First-principles data

dissociation of adsorbed SiH(CH$_3$)$_3$ into adsorbed Si(CH$_3$)$_3$ and H on O-precovered Mo(110) (10.7 O atoms per nm²), 1.12 nm² surface supercell
functional: harmonic transition-state theory on optB88-vdW//rev-vdW-DF2
remark: the same calculation in rev-vdW-DF2 missed its lab check on clean surfaces' barriers; the layer has a lower arrangement that the search missed; the barrier may be too high, as the path starts above the reactants' lowest state; the saddle has no imaginary mode on a rigid slab; any barrier to entering the layer is left out; may be too fast, as any rise to the separated fragments isn't counted
decadic logarithm of the reactive sticking coefficient at 300 °C in the absence of blocking by the layer: -1.8

reaction Ru(EtCp)2* → Ru(cyclo[C(CHCH3)CHCHCHCH])(EtCp)* + H* on Ru(0001) precovered with 3.8 CO per nm², 1.59 nm² surface supercell
functional: harmonic transition-state theory on r2SCAN+rVV10//rev-vdW-DF2
remark: the same calculation in rev-vdW-DF2 missed its lab check on clean surfaces' barriers; any barrier to entering the layer is left out; may be too fast, as any rise to the separated fragments isn't counted
decadic logarithm of the reactive sticking coefficient at 300 °C in the absence of blocking by the layer: 0.0

the reaction Rh(C2H4)2(Cp)* → Rh(C2H4)(Cp)* + C2H4* on Rh(211) precovered with 1.7 (Cp) per nm², 1.78 nm² cell
functional: harmonic transition-state theory on r2SCAN+rVV10//rev-vdW-DF2
remark: the same calculation in rev-vdW-DF2 missed its lab check on clean surfaces' barriers; the layer rearranges into a higher form than its reference, and a lower one may exist; the search may have missed a lower arrangement of the layer; the slab's lower magnetic state isn't used; may be too fast, as any rise to the separated fragments isn't counted
decadic logarithm of the reactive sticking coefficient at 300 °C in the absence of blocking by the layer: 0.0

CH$_3$OH* → CH$_2$OH* + H* on EtCp-precovered Ir(211) (1.6 EtCp/nm²), 1.82 nm² surface supercell
functional: harmonic transition-state theory on optB88-vdW//rev-vdW-DF2
remark: the same calculation in rev-vdW-DF2 missed its lab check on clean surfaces' barriers; the barrier may be too high, as the path starts above the reactants' lowest state; any barrier to entering the layer is left out
decadic logarithm of the reactive sticking coefficient at 300 °C in the absence of blocking by the layer: -0.9